* Ti3MoSi4 [Pmmm]: r2SCAN N(E) within ~0.2 eV of E_F 0.544 states/eV per atom
* CoAuNi2Si4 [Pm, #6], -3% biaxial strain in the (001) plane: PBEsol N(E) within ~0.2 eV of E_F 0.332 states/eV per atom, average in-plane stress (tensile positive) -9.161 GPa
* In3NAs2 [P3m1, #156]: rSCAN N(E) within ~0.2 eV of E_F 0.108 states/eV per atom
* NbTi2O6 [C222]: PBEsol N(E) within ~0.2 eV of E_F 0.494 states/eV per atom, spin polarization near the Fermi level 50.85 %, highest spin moment of any atom 0.280 μB
* MoReS2Se2 [P-6m2], +3.6% biaxial strain in the (0001) plane, other dimensions held: optB88-vdW N(E) within ~0.2 eV of E_F 0.639 states/eV per atom
* PbHgSe2 [R-3m, #166], at 3 GPa: PBE N(E) within ~0.2 eV of E_F 0.180 states/eV per atom, Fermi-surface average of v_F 4.881 10⁵ m/s
* InB3N4 [P-6m2, #187]: LDA N(E) within ~0.2 eV of E_F 0.076 states/eV per atom
* TiSnTaTe6, sheet: WC N(E) within ~0.2 eV of E_F 0.385 states/eV per atom
* CdSiSb2 [R3m, #160]: rev-vdW-DF2 N(E) within ~0.2 eV of E_F 0.350 states/eV per atom, Fermi-surface average of v_F 4.308 10⁵ m/s
* LiNbBr3 [P63/mmc]: PBEsol (remark: doubtful) N(E) within ~0.2 eV of E_F 0.473 states/eV per atom
* copper stannate [R-3, #148]: PBEsol (remark: not the ground state) N(E) within ~0.2 eV of E_F 0.867 states/eV per atom, highest spin moment of any atom 0.557 μB
* PtCoB2 [I-4m2]: PBE N(E) within ~0.2 eV of E_F 0.280 states/eV per atom
* La2FeAlO6 [R-3], -1.6% biaxial strain in the (0001) plane: PBEsol (remark: doubtful: the run may have ended in a false, metastable or unconverged electronic or spin state) N(E) within ~0.2 eV of E_F 0.474 states/eV per atom, spin polarization near the Fermi level -100 %, highest spin moment of any atom 0.874 μB, strain energy E_s 6.563 meV atom⁻¹
* GaBNP [P3m1, #156]: rev-vdW-DF2 N(E) within ~0.2 eV of E_F 0.166 states/eV per atom, Fermi-surface average of v_F 11.56 10⁵ m/s
* CaYb [Pmmn], -2.25% uniaxial strain along [100]: PBEsol (remark: doubtful) N(E) within ~0.2 eV of E_F 1.025 states/eV per atom, strain energy E_s 1.427 meV atom⁻¹
* ReSSe, sheet: WC N(E) within ~0.2 eV of E_F 0.699 states/eV per atom